First-principles data

| crystal | space group | case | theory | remark | result |
|---|---|---|---|---|---|
| Pt5P2 | C2/c | (001) surface, 3.7 Å film | HSE06 | doubtful | density of states N(E) averaged over approximately EF ± 0.2 eV 0.356 states/eV per atom |
| Rh6CoPt2 | C2/m | - | r2SCAN | - | density of states N(E) averaged over approximately EF ± 0.2 eV 1.226 states/eV per atom; near-EF spin polarization 7.03 %; largest local spin magnetic moment μ_spin 2.296 μ_B |